At the r2SCAN+rVV10 level, the reaction Zn* + 2 F* + CF3COOH(g) → Zn vacancy + ZnF(CF3COO)(g) + HF(g) at a top Zn atom (originally bonded to 4 F and 1 O) on fluorine-passivated wurtzite ZnO(101̄0) with 11.9 fluorine atoms per nm² (1.34 nm² cell) (remark: this method missed its lab check on which materials etch; the surface is metastable, as it has a lower form) shows an overall reaction energy per atom removed of 2.63 eV.

At the PBE0-D3(BJ) level, the gas-phase reaction Sr(OEt)2 → Sr(OH)(OEt) + C2H4 shows an absolute value of the TS imaginary frequency of 650 cm^-1, a d_TS(C-H), breaking bond of 1.697 Å, a d_TS(O-C), breaking bond of 1.524 Å and a r‡(O···H), forming of 1.071 Å.

According to ωB97M-V/SMD//B3LYP-D4 with no outer waters, [Ga(C₂H₆O₇P₂)(OH)(H₂O)₃] (solvent: water) (octahedral, singlet, ligand bound by 2 phosphoryl O, protonated at alcohol O and phosphoryl O ×2; ligand, in any protonation state: 1-hydroxyethane-1,1-diphosphonate) has an energy of the highest occupied molecular orbital of -9.848 eV, a lowest virtual orbital energy ε_L (possibly a diffuse state) of 0.447 eV, a continuum solvation energy of -308.9 kJ/mol and a magnitude of the dipole moment of 23.14 D.

According to r²SCAN, a Zn atom (bonded to 5 O at 1.97 to 2.14 Å) in amorphous In-Ga-Zn oxide (In:Ga:Zn = 2:2:1) (defect-free, quenched sample 1) (remark: such values missed their lab check; a learned potential made the glass) has a zinc-67 quadrupolar coupling C_Q of 9.1 MHz and a quadrupolar asymmetry parameter η_Q of 0.35.

According to r²SCAN, the Σ3 (22-1)/(001)[1-10] asymmetric tilt grain boundary in L12 Al3Sc has a radius of the largest interstitial hole, to the nearest nucleus of 2.38 Å.

According to r2SCAN with HSE06 band edges, Si on N's site in YAl3N4 (space group Cm) (an ordered alloy, on the 2a site with 4 Al neighbours at a mean 2.02 Å) (remark: a lower state may be missing; this method missed its lab check on levels) has a ZPL (h⁺ capture at q = -1) of 2.12 eV, a lattice relaxation energy for hole capture by the -1 charge state of 0.58 eV, a mean phonon energy E_ph for capture of a hole by the -1 charge state of 66 meV, a lower limit of the Huang-Rhys parameter for hole capture at q = -1 of 8.8, a classical NMP hole-capture barrier (initial charge state -1) of 1.02 eV and a PL FWHM (300 K, hole capture, initial charge -1) of 0.50 eV.

At the ωB97M-V/C-PCM//B3LYP-D4 level, the aqueous Ge(OH)₃-H + H2O reaction (Ge-H cleavage) (3 further explicit waters, in pure water, associative path) (remark: this method missed its lab check; in ωB97M-V/SMD it lies below a neighboring minimum, so is no barrier from that side) shows a G(TS1) − ΣG(isolated reactants) at 25 °C (Ge–O bond formation and 2 H transfers) of 78.1 kJ/mol.

At the LDA level, orthorhombic antipolar Hf₀.₅Zr₀.₅O₂ (space group No. 61, Pbca) containing germanium on 6.25% of its cation sites (clamped to the polar phase's (111) plane at -1% biaxial strain, in its own lowest orientation, one quasi-random Hf15Zr15Ge2O64 cell) (remark: not checked against measurements) shows a total energy relative to the ferroelectric orthorhombic (Pca2_1) film of -6.2 meV per formula unit.

According to LAK, BiPtTe (space group P213) (r2SCAN structure) (remark: without dispersion, so weakly bound layers or chains may lie too far apart) has a G/A (ballistic) across (001) of 0.402 ×10¹⁵ S/m², a G/A (ballistic) across (110) of 0.374 ×10¹⁵ S/m² and a G/A (ballistic) across (111) of 0.379 ×10¹⁵ S/m².

According to PBEsol, polar orthorhombic (Pca21) Hf0.5Zr0.5O2 with Ce on 12.5% of the cation sites ((111) film at +2% biaxial strain, one quasi-random Hf14Zr14Ce4O64 cell, single domain, axis 1 the long one and 3 along the polarization as counted from fluorite) (remark: not checked against measurements) has a piezoelectric constant e33 of -1.40 C/m2, a piezoelectric constant e31 of -2.18 C/m2, a piezoelectric constant e32 of -1.61 C/m2, a piezoelectric constant e15 of -0.33 C/m2 and a piezoelectric constant e24 of 0.70 C/m2.

According to DD-PBE0, a peroxide O-O bond arising from self-trapping of holes (net charge +2) in amorphous In-Ga-Zn-O with [In]:[Ga]:[Zn] = 2:1:2 (on atoms within a few Å of an O site at the top of the valence band, originally bonded to In at 2.06 Å, In at 2.08 Å, Zn at 2.09 Å, Zn at 2.20 Å) (remark: a learned potential made the glass; not checked against measurements, and a related check on crystals missed; a single hole may be bound too weakly; one site in one model; a lower form of another sort isn't counted) has an effective electron–electron correlation energy U of -0.53 eV.

At the HSE06//r2SCAN+rVV10 level, the reaction O(g) → O(surface) on hydrogen-terminated (100) surface of Si₀.₅Ge₀.₅ in the 2×1 reconstruction, each dimer atom singly capped, following adsorption of 6.5 oxygen atoms per square nanometer (1.23 nm² cell) (remark: r2SCAN+rVV10 missed its lab check on metals; a rebuilt layer, which a real surface needn't reach; one random arrangement of the alloy) shows a mean energy of reaction for building up this coverage from zero of -6.35 eV.

At the PBEsol (partly with r2SCAN force constants) + T-matrix and Boltzmann transport level, In incorporated on the Al sublattice in sapphire (aluminium oxide) (neutral, 1e20 defects/cm³, averaged over directions) (remark: the same calculation in r2SCAN missed its lab check) shows a decrease in the lattice contribution to the thermal conductivity at 300 K of 26 % and a defect contribution to the thermal resistivity at 300 K of 9.4 m K/kW.

According to ωB97M-V//r2SCAN+rVV10, the reaction O-H* + MoO2Cl2 → O-MoO2Cl* + HCl at a full inhibitor layer of acetylacetone (enol) (bound by Hacac → C5H7O2* + H*; 0.7 per nm²) on amorphous SiO₂ with 4.1×10¹⁴ OH/cm² (1.45 nm² cell) (remark: not checked against measurements; one patch of a glass that a learned potential made; the slab has a lower form) has an E_TS − E(separated reactants) of -0.23 eV, a surface reaction barrier starting from the adsorbed state of 0.71 eV, a final-state energy with products adsorbed, relative to reactants at infinite separation of -0.73 eV and a ΔE_rxn (separated reactants → separated products) of -0.29 eV.

At the r²SCAN level, an O atom (bonded to 2 In and 1 Ga; 3.29 Å from the defect) at an O vacancy (charge 0; the missing O was bonded to 3 In; nearest metals In at 1.5 Å, In at 2.1 Å, In at 2.5 Å, Zn at 2.8 Å and Zn at 3.3 Å) in amorphous multicomponent oxide with In, Ga and Zn cations in a mole ratio of 4:2:3 (remark: not checked against measurements; a learned potential made the glass; with the core hole its sign may differ) shows an O 1s binding energy shift in the initial-state approximation, relative to the O mean in the pristine film of 0.11 eV and an O 1s BE shift (initial state only, same atom, defective minus pristine) of -0.01 eV.

At the ωB97M-V/SMD//B3LYP-D4 level, the third intermediate in the aqueous cleavage of the Ge-O bond of GeCl3-OGeH3 (a cluster model of GeO2) by F⁻ (3 further explicit waters, etchant at 1 mol/L, associative path; at this point: adduct) shows a Wiberg bond index of the Ge–O bond to the leaving group of 0.41, an IAO partial charge of the central Ge of 1.35 e, an IAO partial charge of the leaving oxygen atom of -0.77 e and a Ge-F Wiberg bond order (new bond) of 0.50.

At the PBEsol level, CaNi₂Ge₂ (space group I4/mmm, no. 139) (remark: not checked against measurements) shows a (ħω_p,a)² of 27.8 eV² and a cc component of the squared intraband plasma frequency, (ħω_p,cc)² of 28.6 eV².

According to scalar-relativistic LDA, an isolated neutral Ca–Lu atom pair (lowest electronic state found, relative to the separate atoms) (remark: not checked against measurements) has a V(r = 0.7 Å) of 583.8 eV, a V(r = 0.8 Å) of 349.5 eV, a V(r = 0.9 Å) of 213.9 eV, a V(r = 1 Å) of 135.2 eV, a V(r = 1.1 Å) of 87.46 eV and a V(r = 1.2 Å) of 57.84 eV.

According to HSE06 on r2SCAN+rVV10 geometries, Y/Nb co-substituted ZrO₂ (monoclinic, P21/c) with cation fractions of 6.25% and 6.25%, respectively (clamped to the polar phase's (001) plane at +2% biaxial strain, in its own lowest orientation, one quasi-random Zr28Y2Nb2O64 cell) (remark: not checked against measurements) has a computed E_g (counting any defect levels) of 4.55 eV.

According to DD-PBE0, oxygen vacancy in amorphous indium–gallium–zinc oxide (In:Ga:Zn atomic ratio 4:1:1) (remark: a learned potential made the glass; may be too deep; leaves out levels buried in the valence band; some of its traps are shallow in r2SCAN, and may ionise in a larger cell) has a σ(occupied KS defect level) over sites, q = 0 of 0.38 eV.

At the B2GP-PLYP-D3(BJ)//ωB97X-D3(BJ) level, the gas-phase dissociative electron attachment e⁻ + SbCl2(SMe) → SbCl(SMe)⁻ + Cl (remark: not checked against measurements) shows a 0 K thermochemical threshold energy of 1.53 eV.

At the ωB97M-V//ωB97X-D3(BJ) level, gaseous FeCl2(CO)2 (name: dicarbonyldichloroiron) shows a ground-state spin multiplicity (2S + 1) of 5.

According to r²SCAN, Cl incorporated on the O sublattice in polar orthorhombic zirconium oxide (on the 4a site with 3 Zr + 1 O neighbours at a mean 2.23 Å) has a Bader charge on Cl for defect charge state q = +1 of -0.68 e and a Bader charge on Cl for defect charge state q = -1 of -0.70 e.

At the rev-vdW-DF2//r2SCAN+rVV10 level, the reaction Ru(EtCp)2 → C14H17Ru* + H* (by C-H scission, and then H2O leaves to the gas; Ru(EtCp)2 = bis(ethylcyclopentadienyl)ruthenium) at a full inhibitor layer of acetic acid (bound by AcOH + OH* → C2H3O2* + H2O; 5.6 per nm²), less one molecule per cell, on OH-covered Cu₂O(100) (5.6 bridging OH per nm²), a model for native Cu oxide (1.43 nm² cell) (remark: not checked against measurements) shows an E_TS − E(separated reactants) of 1.36 eV, a surface reaction barrier starting from the adsorbed state of 1.96 eV, a ΔE‡ shift of the TS level by the inhibitor (inhibited − uninhibited, best site on each) of 0.65 eV, a final-state energy with products adsorbed, relative to reactants at infinite separation of 0.81 eV and a ΔE_rxn (separated reactants → separated products) of 1.73 eV.

According to r2SCAN+rVV10, the etch step (*Ge)(*Si)(*SiCl)SiCl → the surface without it + SiCl2(g) (SiCl2 leaving, with its neighbour's Cl; Ge in place of one of the site's Si neighbours) on Si(100)(2×1)-Cl, one Cl atop each dimer atom (1.18 nm² cell) (remark: this method missed its lab check on desorption; for the first to leave a perfect terrace) has a ΔE_rxn (to separated products) of 5.42 eV and an E_des of the gaseous product of 0.60 eV.

At the PBE0-D3(BJ)/SMD//B3LYP-D4 level, the aqueous cleavage of the Si-N bond of Si(CH3)(NH2)2-NHSiH3 (a cluster model of SiCN) by water (helped by H3PO4) (3 further explicit waters, etchant at 1 mol/L, associative path) (remark: this method missed its lab check) shows a ΔG of the reactant complex vs. separated reactants (25 °C) of -27.6 kJ/mol, a Gibbs energy of activation Δ‡G for TS1 measured from the isolated reactants (formation of the Si-O bond, 25 °C) of 15.5 kJ/mol, a G_rel of the 1st intermediate (adduct, T = 25 °C, referenced to separated reactants) of -13.4 kJ/mol, a ΔG(TS2, 2 H transfers) vs. separated reactants at 25 °C of -10.2 kJ/mol, a G_rel of intermediate 2 (adduct, 25 °C, reference: reactants at infinite separation) of -58.0 kJ/mol and a Gibbs free energy of TS3 (H transfer) relative to the separated reactants at 25 °C of -25.7 kJ/mol.

According to optB88-vdW//rev-vdW-DF2, N loss from NH₂N* to give NH₂* and N* on N/Ti-terminated TiN(100) (remark: the same calculation in rev-vdW-DF2 missed its lab check) has a reaction barrier measured from the adsorbed reactant of 1.10 eV.

According to r2SCAN + Boltzmann transport with a constant mean free path, CaAuAl (space group Pnma, no. 62) (r2SCAN structure, axes b < a < c) (remark: this method missed its lab check; the bands' parts of the mean Hall coefficient nearly cancel, so unequal scattering could change even its sign) has a low-field ordinary Hall constant at 295 K for a field applied along the a direction (positive if hole-like) of 0.350 ×10⁻¹⁰ m³/C, an ordinary R_H at 295 K (H ∥ b, low-field limit, negative if electron-like) of -0.870 ×10⁻¹⁰ m³/C, an ordinary weak-field Hall coefficient at 295 K with the field along the c axis (negative for electron-like carriers) of 0.600 ×10⁻¹⁰ m³/C and an orientation-averaged normal Hall coefficient at 295 K (low field, negative for n-type conduction) of 0.027 ×10⁻¹⁰ m³/C.

According to rev-vdW-DF2, Al(CH₃)Cl* → Al(CH₃)* + Cl* on Al/Co-terminated CoAl(110) (remark: this method puts whole depositions too far uphill) has a ΔE of reaction with adsorbates at infinite separation of -0.30 eV.

At the rev-vdW-DF2//r2SCAN+rVV10 level, OH-terminated a-InGaZnO₄ with 6.9 HF/nm² adsorbed (rearranged structure) (1.16 nm² cell) (remark: a rebuilt layer, which a real surface needn't reach; one patch of a glass that a learned potential made) shows a vacuum-level shift ΔE_vac from the unmodified surface, with the slab-interior potential as reference of 0.48 eV.

At the r²SCAN level, MoSi2 (space group I4/mmm) (C11b structure, in tension along [110], other stresses relaxed) (remark: not checked against measurements; in r2SCAN an instability sets in before the peak) shows an engineering tensile strain at peak stress of 22.5 %.

At the r2SCAN+rVV10 level, Ir_4/AlN(101̄0) (clean surface) (lowest heaped or upright form) shows a shortest Ir-Ir internuclear distance in the cluster of 2.39 Å, a shortest adsorbate–N(surface) distance of 2.10 Å, an overall charge state of the cluster from Bader charge analysis of -0.76 e, a sum of the Hirshfeld spin moments of the cluster atoms of 1.9 μ_B and a cluster–substrate binding energy excluding the relaxation of the detached cluster (positive = bound) of 8.74 eV.